{"compound": "Ru", "space_group": "P63/mmc", "system": "open step along [1-100] on the (0001) surface, unreconstructed, one layer high, from the vicinal (1 1 -2 14) surface with terraces 9.4 Å wide, mean of two alternating steps", "method": "r²SCAN+rVV10 on rescaled PBEsol geometries", "remark": "such dipoles came out smaller than the few measured ones", "dipole moment per step-edge period μ_step (positive for a work function decrease) [D]": 0.404}